First-principles data

When LaPdCd [No. 189] (r²SCAN geometry) is calculated with HSE06, the resistivity–mean free path product for transport along a, constant-λ approximation is 25.2 ×10⁻¹⁶ Ω m², the ρ₀λ product along c (constant mean free path approximation) is 12.2 ×10⁻¹⁶ Ω m² and the constant-mean-free-path ρλ (harmonic mean over the three principal axes) is 18.6 ×10⁻¹⁶ Ω m².
We ran transition-state theory on optB88-vdW//r²SCAN+rVV10 on the reaction aniline → C6H6N* + H* (by C-H scission) on bare Ru(0001) (1.01 nm² cell, gas at 10 Pa) (remark: r2SCAN+rVV10 missed its lab check on sticking probabilities) and found that its log10 k_fwd (k_fwd in s⁻¹, adsorbed reactant) at 250 °C is 5.0.
When aqueous Si–F bond cleavage in Si(OH)₃-F by H2O with the assistance of NH₃ (associative pathway, 3 additional explicit waters, etchant concentration 1 mol/L) is calculated with r²SCAN-D4/SMD//B3LYP-D4 (remark: this method missed its lab check), the Gibbs energy ΔG of the post-reactive complex relative to the reactants at infinite separation (25 °C) is -11.9 kJ/mol.
When the reaction CH3* + H* → CH4(g) (recombinative desorption) at the two atoms of one dimer (Ge-CH3 and Ge-H) on otherwise hydrogen-terminated Ge(001) 2x1 surface (in-plane supercell area 2.56 nm²) is calculated with transition-state theory on RPBE//r²SCAN+rVV10 (remark: r2SCAN+rVV10 missed its lab check on barriers), the common logarithm of the reaction rate constant over the barrier (s⁻¹) at T = 300 °C is -5.1, the common logarithm of the reaction rate constant over the barrier (s⁻¹) at T = 400 °C is -2.3 and the common logarithm of the reaction rate constant over the barrier (s⁻¹) at T = 500 °C is -0.2.
We ran LAK + Boltzmann transport with a constant mean free path on LaRu4B4 [P42/n] (r2SCAN structure) (remark: not checked against measurements) and found that its three-axis average of the transverse orbital MR at a field-mean free path product of 100 T nm is 2.1 %, its three-axis average of the transverse orbital MR at a field-mean free path product of 1000 T nm is 49 %, its orbital LMR at B × MFP = 100 T nm (mean of three axes) is 0.93 % and its orbital LMR at B × MFP = 1000 T nm (mean of three axes) is 17 %.
When the aqueous cleavage of the Si-Si bond of Si(SiH3)(SnH3)(OH)-SiH3 (a cluster model of SiGeSn) by F⁻ (3 further explicit waters, etchant at 1 mol/L, associative path) is calculated with ωB97M-V/SMD//B3LYP-D4 (remark: this method missed its lab check), the ΔG‡ component at 25 °C from the electronic energy in vacuum is -72.8 kJ/mol, the continuum solvation contribution to ΔG‡ at 25 °C is 81.6 kJ/mol, the contribution of the zero-point energy change to the free energy of activation at 25 °C is 4.1 kJ/mol, the thermal enthalpy term ΔH‡_therm of the Gibbs energy of activation at 25 °C is 0.2 kJ/mol and the entropy term (-TΔS) of the free energy barrier at 25 °C is 55.0 kJ/mol.
We ran rev-vdW-DF2//r²SCAN+rVV10 on the etch step (*Ge)2(*SiF)SiF → the surface without it + SiF2(g) (SiF2 leaving, with its neighbour's F; Ge in place of two of the site's Si neighbours) on dimer-reconstructed Si(100)-(2×1) surface with each dimer atom capped by one F (1.18 nm² slab cell) (remark: r2SCAN+rVV10 missed its lab check on barriers; for the first to leave a perfect terrace; the products lie above the transition state; the saddle covers only part of the step) and found that its activation energy barrier is 3.49 eV and its Ea,overall (largest rise from any state to a later one, incl. desorption) is 3.70 eV.
We ran ωB97M-V//ωB97X-D3(BJ) on Ge(CF₃)(g) dissociating to Ge(g) and CF₃(g) (remark: not checked against measurements; an atom's spin-orbit lowering may be too small) and found that its bond dissociation energy (BDE) at 0 K is 2.63 eV.
We ran HSE06 (relaxed in HSE06) + transition-state theory with r²SCAN prefactors on an O vacancy in amorphous InGaZnO4 (168-atom sample no. 8) (remark: a learned potential made the glass; not checked against measurements; corrected for the glass's own relaxation; a lower path may be missing) and found that its log10 of the defect diffusion coefficient in cm²/s at 100 °C, with the Fermi level at the CBM and trapping at charge 0 is -20.0, its log10 of the defect diffusion coefficient in cm²/s at 200 °C, with the Fermi level at the CBM and trapping at charge 0 is -16.0, its log10 of the defect diffusion coefficient in cm²/s at 300 °C, with the Fermi level at the CBM and trapping at charge 0 is -13.5 and its log10 of the defect diffusion coefficient in cm²/s at 400 °C, with the Fermi level at the CBM and trapping at charge 0 is -11.7.
We ran scalar-relativistic MP2 on an isolated Na⁰–Pd⁰ atom pair (classical trajectories on the repulsive branch of the lowest potential curve found, at the stated c.m. energy) (remark: not checked against measurements; less sure, as one determinant describes the pair poorly) and found that its σMT(E = 300 eV) is 2.02 Å², its σMT(E = 1000 eV) is 1.00 Å² and its σMT(E = 3000 eV) is 0.474 Å².
When NiH [Fm-3m] (r2SCAN structure) is calculated with r²SCAN + Boltzmann transport with a constant relaxation time (remark: this method missed its lab check on Hall coefficients for a constant mean free path), the weak-field ordinary Hall coefficient at 295 K is -0.827 ×10⁻¹⁰ m³/C.
We ran RPBE on r²SCAN geometries on substitutional Si on the W site in amorphous W₃₆Si₁₄N₅₀ (site-averaged) (remark: not checked against measurements; a learned potential made the glass; the glass settled further at some sites; some hops differ from the host atom's; sites were chosen for an easy hop of the host's atom) and found that its dopant–vacancy pair binding energy, adjacent W vacancy, positive if attractive is 0.54 eV.
We ran a mean-field microkinetic model on optB88-vdW//rev-vdW-DF2 (worse than guessing on published processes) on thermal ALD of rhodium on Rh(111) with [RhCl(PF₃)₂]2 as the precursor, followed by O₃ and then H₂ (doses: 10 Pa for 2 s then 100 Pa for 10 s then 100 Pa for 10 s, with 5 s purges) (remark: this model missed its lab check; self-limited growth; the cycles swing, perhaps falsely, and their mean is taken) and found that its net Rh deposition per ALD cycle at 100 °C is 1.9 atoms/nm².
When the breaking of the Ge-H bond by aqueous OH⁻ in germanium modeled as the cluster GeH(GeH₃)₂-H (6 additional explicit water molecules, 1 M etchant, direct pathway without adduct formation) is calculated with ωB97M-V/SMD//B3LYP-D4 (remark: this method missed its lab check), the Gibbs free energy of the reactant complex relative to the separated reactants at 25 °C is 29.0 kJ/mol, the intermediate free energy referenced to the free reactants (bond broken, entering group bonded to the centre, 25 °C) is 113.0 kJ/mol, the Gibbs free energy of the second transition state (H transfer) relative to the separated reactants at 25 °C is 117.0 kJ/mol and the Gibbs energy ΔG of the post-reactive complex relative to the reactants at infinite separation (25 °C) is 24.4 kJ/mol.
When the H-elimination step cyclo[C(CH₂)CHCHCHCHCH]* → cyclo[C(CH)CHCHCHCHCH]* + H* on an Mo(110) slab is calculated with RPBE//rev-vdW-DF2, the forward activation barrier from the adsorbed reactant is 0.88 eV.
When La4B4Cl5 [C2/m] (r2SCAN structure, axes b < c < a) is calculated with PBEsol + Boltzmann transport with a constant mean free path (remark: the same calculation in r2SCAN missed its lab check; may not be converged; so anisotropic that a polycrystal's value can lie far from the mean; numerically unsure, as it hardly conducts in one direction), the ordinary RH at 295 K (low-field limit, directional average, negative if electron-like) is 157 ×10⁻¹⁰ m³/C.
When LiTaO₃ [No. 161] (LiNbO₃ prototype, fully relaxed shear in the (01-12)[01-1-1] slip system) is calculated with r²SCAN, the effective elastic constant of the slowest sound wave at shear strain γ = 14% is 51.5 GPa.
When splitting of chemisorbed SiH₂F into adsorbed SiH₂ and a fluorine adatom on Si-terminated NbSi₂(10-12) is calculated with harmonic transition-state theory on rev-vdW-DF2 (remark: this method missed its lab check on barriers; the surface itself rearranges), the log₁₀ of the forward rate constant kf (s⁻¹) at 200 °C is 9.5, the log₁₀ of the forward rate constant kf (s⁻¹) at 300 °C is 10.0, the log₁₀ of the forward rate constant kf (s⁻¹) at 400 °C is 10.3 and the log10(k_rev/s⁻¹) at 300 °C, per site at unit coverages is 8.7.
We ran RPBE-D3//r²SCAN+rVV10 on NH₂ on 4H-SiC(0001) terminated by one H atom per surface Si atom (coverage 1.02 × 10¹⁴ cm⁻², molecular state) (remark: not checked against measurements; at best metastable, as a reacted form is lower in r2SCAN+rVV10) and found that its binding energy to the surface (negative if bound) is -0.13 eV.
When adsorbed Mo(NH₃)Cl₄ on β-phase Mo₂N(001) with a mixed Mo–N termination is calculated with rev-vdW-DF2 (remark: this method missed its lab check), the energy of formation from Mo(s), HCl(g), NH₃(g) and H₂(g) is -7.50 eV.
When an O atom (neighbours Ga at 1.86 Å (which has 4 O), Ga at 1.91 Å (5 O), In at 2.14 Å (5 O); 2.58 Å from the defect) at interstitial H (charge -1; as H on metal; nearest metals In at 1.8 Å, Ga at 2.1 Å, In at 2.3 Å, Ga at 3.3 Å and In at 3.4 Å) in amorphous In-Ga oxide (In:Ga = 1:1) is calculated with r²SCAN (remark: not checked against measurements; a learned potential made the glass; usually not the lowest form at this charge; without the cell's charged background, about 0.2 eV higher per unit of positive charge; with the core hole its sign may differ), the ΔEB(O 1s, initial state) with respect to the pristine-film O average is -0.74 eV and the initial-state O 1s core-level shift (CLS) from the same atom's binding energy in the pristine structure is -0.73 eV.
We ran r²SCAN+rVV10 on Li and B co-doped wurtzite ZnO (16.7% and 16.7% of cation sites, respectively) (fully relaxed, single Zn₃₂Li₈B₈O₄₈ SQS) (remark: not checked against measurements) and found that its square of the thickness-mode electromechanical coupling factor kt is 12.2 %.
When the open step along [11-2] on the (111) surface of NiSi₂ (fluorite structure, unreconstructed, terraces terminated by a complete Si-Ni-Si trilayer, single-layer step, from vicinal (132) with terrace width 7.6 Å, third most stable edge termination in PBEsol at mid-range chemical potentials, lowest-coordinated atom 4-fold Ni, Si deficit of 1 per period relative to bulk plus terraces) is calculated with PBEsol (remark: rough, as it depends on the slab's thickness; such dipoles came out smaller than the few measured ones), the step dipole per period along the edge (positive values lower the work function) is -0.017 D.
We ran r²SCAN+rVV10 on wurtzite Al0.75Sc0.25N with La on 8.33% of the cation sites ((0001) film at -2% biaxial strain, one quasi-random Al32Sc12La4N48 cell, uniform polarization reversal through the layered hexagonal structure) (remark: not checked against measurements) and found that its ferroelectric switching barrier is 475.7 meV per formula unit, its energy difference between the reversed and initial states at fixed dopant positions is 20.6 meV per formula unit and its ferroelectric polarization Ps along c, half of the total reversal 2P_s is 121.7 μC cm⁻².